{"compound": "Li₂NbO₇SrTa", "space_group": "I4mm", "system": "-1% [001] uniaxial strain", "method": "PBEsol", "strain energy [meV per atom]": 0.414, "axial stress under uniaxial loading (tensile positive) [GPa]": -0.783}
{"compound": "diamond (C)", "system": "+1.5% [001] uniaxial strain", "method": "PBE", "strain energy [meV per atom]": 3.967, "axial stress under uniaxial loading (tensile positive) [GPa]": 15.19}
{"compound": "Sn3Ge3Si4", "space_group": "Imm2", "system": "-1.5% biaxial strain in the (001) plane", "method": "GFN1-xTB (tight binding)", "strain energy [meV per atom]": 3.347, "mean in-plane stress σ∥ (positive = tensile) [GPa]": -1.272}
{"compound": "cubic CsPbBr3", "space_group": "Pm-3m", "system": "-1% biaxial strain in the (111) plane", "method": "PBE", "strain energy [meV per atom]": 0.571, "mean in-plane stress σ∥ (positive = tensile) [GPa]": -0.198}
{"compound": "Bi₂S₃", "system": "nanosheet, uniaxial Δa/a0 = +1.5%, with a the shortest lattice vector", "method": "PBE", "strain energy [meV per atom]": 1.251, "uniaxial stress (tension positive) [N/m]": 0.986}
{"compound": "O₃PbZr", "space_group": "Amm2", "system": "(100) in-plane biaxial strain of +1.5%", "method": "RPBE", "strain energy [meV per atom]": 2.666, "mean in-plane stress σ∥ (positive = tensile) [GPa]": 2.087}
{"compound": "AsIn₄PSb₂", "space_group": "Cm", "system": "+3% (001) biaxial strain, out-of-plane dimension fixed", "method": "PBEsol", "strain energy [meV per atom]": 18.16, "mean in-plane stress σ∥ (positive = tensile) [GPa]": 2.979}
{"compound": "trigonal GeSb₄Te₇", "system": "(0001) in-plane biaxial strain of +2%", "method": "LDA", "strain energy [meV per atom]": 5.910, "mean in-plane stress σ∥ (positive = tensile) [GPa]": 1.528}
{"compound": "2D layered Cs₃I₉Sb₂", "system": "(0001) in-plane biaxial strain of +0.8%", "method": "SevenNet-l3i5 (machine-learned potential)", "strain energy [meV per atom]": 0.197, "mean in-plane stress σ∥ (positive = tensile) [GPa]": 0.075}
{"compound": "C₂Si", "space_group": "P-3m1", "system": "(0001) in-plane biaxial strain of -1%", "method": "PET-OMAD-S (machine-learned potential)", "strain energy [meV per atom]": 3.325, "mean in-plane stress σ∥ (positive = tensile) [GPa]": -5.924}
{"compound": "BiNi₂SbY₂", "space_group": "R3m", "system": "+3% (0001) biaxial strain, out-of-plane dimension fixed", "method": "PBEsol", "strain energy [meV per atom]": 24.00, "mean in-plane stress σ∥ (positive = tensile) [GPa]": 5.738}
{"compound": "HfMn₆Sn₆", "space_group": "P6/mmm", "system": "+0.75% [0001] uniaxial strain", "method": "PET-OMat-S (machine-learned potential)", "strain energy [meV per atom]": 0.586, "axial stress under uniaxial loading (tensile positive) [GPa]": 1.415}
{"compound": "As₅Ga₅InSb", "space_group": "P3m1", "system": "(0001) in-plane biaxial strain of +2.4%", "method": "SevenNet-l3i5 (machine-learned potential)", "strain energy [meV per atom]": 8.641, "mean in-plane stress σ∥ (positive = tensile) [GPa]": 2.135}
{"compound": "C₃PbSi₂", "space_group": "Imm2", "system": "+0.8% [010] uniaxial strain", "method": "PET-MAD-S 1.6+D3(BJ) (machine-learned potential)", "strain energy [meV per atom]": 0.856, "axial stress under uniaxial loading (tensile positive) [GPa]": 2.729}
{"compound": "SnHfSiO6", "space_group": "P2", "system": "+2% uniaxial strain along [010], other dimensions held", "method": "r2SCAN", "remark": "doubtful: it includes the strain energy of another functional's geometry", "strain energy [meV per atom]": 3.069}
{"compound": "CuAu-ordered GaAlN2", "space_group": "P-4m2", "system": "-3% uniaxial strain along [001]", "method": "LDA", "strain energy [meV per atom]": 5.100}
{"compound": "Pt₃Se₈Ta₂", "space_group": "Pbam", "system": "-3% (001) biaxial strain, out-of-plane dimension fixed", "method": "SevenNet-0+D3(BJ) (machine-learned potential)", "strain energy [meV per atom]": 17.96, "mean in-plane stress σ∥ (positive = tensile) [GPa]": -5.239}
{"compound": "2H-Se₂W", "system": "(0001) in-plane biaxial strain of -3.6%", "method": "PET-OMat-S+D3(BJ) (machine-learned potential)", "strain energy [meV per atom]": 38.50, "mean in-plane stress σ∥ (positive = tensile) [GPa]": -9.031}
{"compound": "alpha-Mg", "system": "+2.25% [11-20] uniaxial strain", "method": "PBE+D2", "remark": "doubtful", "strain energy [meV per atom]": -0.050}
{"compound": "CaCoO₂", "space_group": "P4/mmm", "system": "-1.6% [100] uniaxial strain", "method": "BLYP+U", "remark": "doubtful: it includes the strain energy of another functional's geometry", "strain energy [meV per atom]": 7.594}
{"compound": "GeSn₂Te₃", "space_group": "P-3m1", "system": "+3.6% [1-100]/[0001] shear strain", "method": "PET-OMat-S (machine-learned potential)", "strain energy [meV per atom]": 5.224, "stress in shear [GPa]": 1.523}
{"compound": "SSb₄Se₂Te₃", "space_group": "Cm", "system": "(001) in-plane biaxial strain of +2%", "method": "PET-OMAD-S+D3(BJ) (machine-learned potential)", "strain energy [meV per atom]": 3.373, "mean in-plane stress σ∥ (positive = tensile) [GPa]": 0.955}
{"compound": "Bi₂O₃", "space_group": "Fdd2", "system": "(010) in-plane biaxial strain of -1%", "method": "PET-MAD-S 1.6 (machine-learned potential)", "strain energy [meV per atom]": 0.758, "mean in-plane stress σ∥ (positive = tensile) [GPa]": -0.681}
{"compound": "Co₆FePt₇", "space_group": "P4/mmm", "system": "(001) in-plane biaxial strain of -0.5%", "method": "MACE-MPA-0 (machine-learned potential)", "strain energy [meV per atom]": 0.671, "mean in-plane stress σ∥ (positive = tensile) [GPa]": -1.610}